Calculated properties

According to G0W0@ωB97X-D3(BJ)//ωB97X-D3(BJ), gaseous InClBr2 (name: dibromochloroindium) (remark: not checked against measurements) has a BE of occupied level 8 (levels counted from the highest, degeneracies grouped) of 24.0 eV, a BE of occupied level 9 (levels counted from the highest, degeneracies grouped) of 24.2 eV, a BE of occupied level 10 (levels counted from the highest, degeneracies grouped) of 24.7 eV, a BE of occupied level 11 (levels counted from the highest, degeneracies grouped) of 26.5 eV, a BE of occupied level 12 (levels counted from the highest, degeneracies grouped) of 26.5 eV and a BE of occupied level 13 (levels counted from the highest, degeneracies grouped) of 26.7 eV.
At the G0W0@ωB97X-D3(BJ)//ωB97X-D3(BJ) level, gaseous Te(NMe2)2 (name: bis(dimethylamido)tellurium) (remark: not checked against measurements) shows a BE of occupied level 8 (levels counted from the highest, degeneracies grouped) of 14.1 eV, a BE of occupied level 9 (levels counted from the highest, degeneracies grouped) of 14.9 eV, a BE of occupied level 10 (levels counted from the highest, degeneracies grouped) of 15.2 eV, a BE of occupied level 11 (levels counted from the highest, degeneracies grouped) of 15.2 eV, a BE of occupied level 12 (levels counted from the highest, degeneracies grouped) of 15.7 eV and a BE of occupied level 13 (levels counted from the highest, degeneracies grouped) of 16.0 eV.
At the G0W0@ωB97X-D3(BJ)//ωB97X-D3(BJ) level, gaseous SbH2(NHtBu) (name: (tert-butylamido)dihydridoantimony) (remark: not checked against measurements) shows a BE of occupied level 8 (levels counted from the highest, degeneracies grouped) of 13.2 eV, a BE of occupied level 9 (levels counted from the highest, degeneracies grouped) of 14.1 eV, a BE of occupied level 10 (levels counted from the highest, degeneracies grouped) of 15.2 eV, a BE of occupied level 11 (levels counted from the highest, degeneracies grouped) of 16.0 eV, a BE of occupied level 12 (levels counted from the highest, degeneracies grouped) of 17.9 eV and a BE of occupied level 13 (levels counted from the highest, degeneracies grouped) of 18.7 eV.
At the G0W0@ωB97X-D3(BJ)//ωB97X-D3(BJ) level, gaseous GaMe2(OiPr) (name: isopropoxodimethylgallium) (remark: not checked against measurements) shows a BE of occupied level 8 (levels counted from the highest, degeneracies grouped) of 13.8 eV, a BE of occupied level 9 (levels counted from the highest, degeneracies grouped) of 14.1 eV, a BE of occupied level 10 (levels counted from the highest, degeneracies grouped) of 14.7 eV, a BE of occupied level 11 (levels counted from the highest, degeneracies grouped) of 15.2 eV, a BE of occupied level 12 (levels counted from the highest, degeneracies grouped) of 16.3 eV and a BE of occupied level 13 (levels counted from the highest, degeneracies grouped) of 18.9 eV.
At the G0W0@ωB97X-D3(BJ)//ωB97X-D3(BJ) level, gaseous GeHMeCl2 (name: dichloro(methyl)germane) (remark: not checked against measurements) shows a BE of occupied level 8 (levels counted from the highest, degeneracies grouped) of 23.4 eV, a BE of occupied level 9 (levels counted from the highest, degeneracies grouped) of 24.7 eV and a BE of occupied level 10 (levels counted from the highest, degeneracies grouped) of 25.4 eV.
At the G0W0@ωB97X-D3(BJ)//ωB97X-D3(BJ) level, gaseous GaCl(NH3) (name: amminechlorogallium) (remark: not checked against measurements) shows a BE of occupied level 8 (levels counted from the highest, degeneracies grouped) of 25.6 eV, a BE of occupied level 9 (levels counted from the highest, degeneracies grouped) of 25.9 eV and a BE of occupied level 10 (levels counted from the highest, degeneracies grouped) of 28.7 eV.
According to G0W0@ωB97X-D3(BJ)//ωB97X-D3(BJ), gaseous GaMe2(OSiMe3) (name: dimethyl(trimethylsiloxo)gallium) (remark: not checked against measurements) has a BE of occupied level 8 (levels counted from the highest, degeneracies grouped) of 13.8 eV, a BE of occupied level 9 (levels counted from the highest, degeneracies grouped) of 14.1 eV, a BE of occupied level 10 (levels counted from the highest, degeneracies grouped) of 14.5 eV, a BE of occupied level 11 (levels counted from the highest, degeneracies grouped) of 16.2 eV, a BE of occupied level 12 (levels counted from the highest, degeneracies grouped) of 21.8 eV and a BE of occupied level 13 (levels counted from the highest, degeneracies grouped) of 22.0 eV.
At the G0W0@ωB97X-D3(BJ)//ωB97X-D3(BJ) level, gaseous Te(OEt)2 (name: diethoxotellurium) (remark: not checked against measurements) shows a BE of occupied level 8 (levels counted from the highest, degeneracies grouped) of 15.2 eV, a BE of occupied level 9 (levels counted from the highest, degeneracies grouped) of 15.9 eV, a BE of occupied level 10 (levels counted from the highest, degeneracies grouped) of 15.9 eV, a BE of occupied level 11 (levels counted from the highest, degeneracies grouped) of 16.5 eV, a BE of occupied level 12 (levels counted from the highest, degeneracies grouped) of 19.1 eV and a BE of occupied level 13 (levels counted from the highest, degeneracies grouped) of 20.2 eV.
According to G0W0@ωB97X-D3(BJ)//ωB97X-D3(BJ), gaseous GaCl2(NH2) (name: amidodichlorogallium) (remark: not checked against measurements) has a BE of occupied level 8 (levels counted from the highest, degeneracies grouped) of 17.3 eV, a BE of occupied level 9 (levels counted from the highest, degeneracies grouped) of 24.7 eV, a BE of occupied level 10 (levels counted from the highest, degeneracies grouped) of 25.3 eV, a BE of occupied level 11 (levels counted from the highest, degeneracies grouped) of 26.4 eV, a BE of occupied level 12 (levels counted from the highest, degeneracies grouped) of 27.6 eV and a BE of occupied level 13 (levels counted from the highest, degeneracies grouped) of 27.7 eV.
At the G0W0@ωB97X-D3(BJ)//ωB97X-D3(BJ) level, gaseous MgH(OiPr) (name: hydrido(isopropoxo)magnesium) (remark: not checked against measurements) shows a BE of occupied level 8 (levels counted from the highest, degeneracies grouped) of 15.9 eV, a BE of occupied level 9 (levels counted from the highest, degeneracies grouped) of 18.9 eV, a BE of occupied level 10 (levels counted from the highest, degeneracies grouped) of 22.2 eV, a BE of occupied level 11 (levels counted from the highest, degeneracies grouped) of 24.0 eV and a BE of occupied level 12 (levels counted from the highest, degeneracies grouped) of 29.4 eV.
At the G0W0@ωB97X-D3(BJ)//ωB97X-D3(BJ) level, gaseous In(iPr)3 (name: triisopropylindium) (remark: not checked against measurements) shows a BE of occupied level 8 (levels counted from the highest, degeneracies grouped) of 15.4 eV, a BE of occupied level 9 (levels counted from the highest, degeneracies grouped) of 18.5 eV, a BE of occupied level 10 (levels counted from the highest, degeneracies grouped) of 18.7 eV, a BE of occupied level 11 (levels counted from the highest, degeneracies grouped) of 22.0 eV, a BE of occupied level 12 (levels counted from the highest, degeneracies grouped) of 22.0 eV and a BE of occupied level 13 (levels counted from the highest, degeneracies grouped) of 23.2 eV.
According to G0W0@ωB97X-D3(BJ)//ωB97X-D3(BJ), gaseous SnF3Br (name: bromotrifluorotin) (remark: not checked against measurements) has a BE of occupied level 8 (levels counted from the highest, degeneracies grouped) of 36.6 eV.
At the G0W0@ωB97X-D3(BJ)//ωB97X-D3(BJ) level, gaseous Ga(CF3)3 (name: tris(trifluoromethyl)gallium) (remark: not checked against measurements) shows a BE of occupied level 8 (levels counted from the highest, degeneracies grouped) of 20.7 eV, a BE of occupied level 9 (levels counted from the highest, degeneracies grouped) of 23.8 eV, a BE of occupied level 10 (levels counted from the highest, degeneracies grouped) of 28.5 eV, a BE of occupied level 11 (levels counted from the highest, degeneracies grouped) of 38.4 eV and a BE of occupied level 12 (levels counted from the highest, degeneracies grouped) of 41.0 eV.
According to G0W0@ωB97X-D3(BJ)//ωB97X-D3(BJ), gaseous GaMe2(SH) (name: dimethyl(sulfanyl)gallium) (remark: not checked against measurements) has a BE of occupied level 8 (levels counted from the highest, degeneracies grouped) of 22.2 eV and a BE of occupied level 9 (levels counted from the highest, degeneracies grouped) of 26.0 eV.
At the G0W0@ωB97X-D3(BJ)//ωB97X-D3(BJ) level, gaseous Sb(NH2)3 (name: triamidoantimony) (remark: not checked against measurements) shows a BE of occupied level 8 (levels counted from the highest, degeneracies grouped) of 16.3 eV, a BE of occupied level 9 (levels counted from the highest, degeneracies grouped) of 17.8 eV, a BE of occupied level 10 (levels counted from the highest, degeneracies grouped) of 25.9 eV and a BE of occupied level 11 (levels counted from the highest, degeneracies grouped) of 26.6 eV.
According to G0W0@ωB97X-D3(BJ)//ωB97X-D3(BJ), gaseous InMe3(thf) (name: trimethyl(tetrahydrofuran)indium) (remark: not checked against measurements) has a BE of occupied level 8 (levels counted from the highest, degeneracies grouped) of 13.2 eV, a BE of occupied level 9 (levels counted from the highest, degeneracies grouped) of 13.5 eV, a BE of occupied level 10 (levels counted from the highest, degeneracies grouped) of 14.8 eV, a BE of occupied level 11 (levels counted from the highest, degeneracies grouped) of 15.3 eV, a BE of occupied level 12 (levels counted from the highest, degeneracies grouped) of 16.2 eV and a BE of occupied level 13 (levels counted from the highest, degeneracies grouped) of 17.3 eV.
At the G0W0@ωB97X-D3(BJ)//ωB97X-D3(BJ) level, gaseous ZnCl(OCH2CF3) (name: chloro(2,2,2-trifluoroethoxo)zinc) (remark: not checked against measurements) shows a BE of occupied level 8 (levels counted from the highest, degeneracies grouped) of 15.7 eV, a BE of occupied level 9 (levels counted from the highest, degeneracies grouped) of 16.3 eV, a BE of occupied level 10 (levels counted from the highest, degeneracies grouped) of 16.7 eV, a BE of occupied level 11 (levels counted from the highest, degeneracies grouped) of 17.4 eV, a BE of occupied level 12 (levels counted from the highest, degeneracies grouped) of 18.3 eV and a BE of occupied level 13 (levels counted from the highest, degeneracies grouped) of 18.6 eV.
According to G0W0@ωB97X-D3(BJ)//ωB97X-D3(BJ), gaseous SbMe2(NEt2) (name: (diethylamido)dimethylantimony) (remark: not checked against measurements) has a BE of occupied level 8 (levels counted from the highest, degeneracies grouped) of 13.8 eV, a BE of occupied level 9 (levels counted from the highest, degeneracies grouped) of 14.0 eV, a BE of occupied level 10 (levels counted from the highest, degeneracies grouped) of 14.3 eV, a BE of occupied level 11 (levels counted from the highest, degeneracies grouped) of 14.7 eV, a BE of occupied level 12 (levels counted from the highest, degeneracies grouped) of 15.5 eV and a BE of occupied level 13 (levels counted from the highest, degeneracies grouped) of 15.8 eV.
According to G0W0@ωB97X-D3(BJ)//ωB97X-D3(BJ), gaseous SbOBr (name: bromooxoantimony) (remark: not checked against measurements) has a BE of occupied level 8 (levels counted from the highest, degeneracies grouped) of 28.1 eV.
According to G0W0@ωB97X-D3(BJ)//ωB97X-D3(BJ), gaseous MgH(tBu) (name: (tert-butyl)hydridomagnesium) (remark: not checked against measurements) has a BE of occupied level 8 (levels counted from the highest, degeneracies grouped) of 17.6 eV, a BE of occupied level 9 (levels counted from the highest, degeneracies grouped) of 22.0 eV and a BE of occupied level 10 (levels counted from the highest, degeneracies grouped) of 24.7 eV.
At the G0W0@ωB97X-D3(BJ)//ωB97X-D3(BJ) level, gaseous GaBr3(NHMe2) (name: tribromo(dimethylamine)gallium) (remark: not checked against measurements) shows a BE of occupied level 8 (levels counted from the highest, degeneracies grouped) of 14.9 eV, a BE of occupied level 9 (levels counted from the highest, degeneracies grouped) of 15.4 eV, a BE of occupied level 10 (levels counted from the highest, degeneracies grouped) of 16.8 eV, a BE of occupied level 11 (levels counted from the highest, degeneracies grouped) of 17.6 eV, a BE of occupied level 12 (levels counted from the highest, degeneracies grouped) of 18.6 eV and a BE of occupied level 13 (levels counted from the highest, degeneracies grouped) of 22.7 eV.
At the G0W0@ωB97X-D3(BJ)//ωB97X-D3(BJ) level, gaseous CH2FCl (name: chlorofluoromethane) (remark: not checked against measurements) shows a BE of occupied level 8 (levels counted from the highest, degeneracies grouped) of 22.8 eV, a BE of occupied level 9 (levels counted from the highest, degeneracies grouped) of 26.6 eV and a BE of occupied level 10 (levels counted from the highest, degeneracies grouped) of 38.4 eV.
At the G0W0@ωB97X-D3(BJ)//ωB97X-D3(BJ) level, gaseous AlMe2(NiPr2) (name: (diisopropylamido)dimethylaluminium) (remark: not checked against measurements) shows a BE of occupied level 8 (levels counted from the highest, degeneracies grouped) of 13.5 eV, a BE of occupied level 9 (levels counted from the highest, degeneracies grouped) of 13.9 eV, a BE of occupied level 10 (levels counted from the highest, degeneracies grouped) of 14.1 eV, a BE of occupied level 11 (levels counted from the highest, degeneracies grouped) of 14.6 eV, a BE of occupied level 12 (levels counted from the highest, degeneracies grouped) of 14.8 eV and a BE of occupied level 13 (levels counted from the highest, degeneracies grouped) of 15.5 eV.
At the G0W0@ωB97X-D3(BJ)//ωB97X-D3(BJ) level, gaseous ZnMe(vinyl) (name: methyl(vinyl)zinc) (remark: not checked against measurements) shows a BE of occupied level 8 (levels counted from the highest, degeneracies grouped) of 16.8 eV, a BE of occupied level 9 (levels counted from the highest, degeneracies grouped) of 18.7 eV, a BE of occupied level 10 (levels counted from the highest, degeneracies grouped) of 21.8 eV and a BE of occupied level 11 (levels counted from the highest, degeneracies grouped) of 23.8 eV.
At the G0W0@ωB97X-D3(BJ)//ωB97X-D3(BJ) level, gaseous PI3 (name: phosphorus triiodide) (remark: not checked against measurements) shows a BE of occupied level 8 (levels counted from the highest, degeneracies grouped) of 21.5 eV and a BE of occupied level 9 (levels counted from the highest, degeneracies grouped) of 23.4 eV.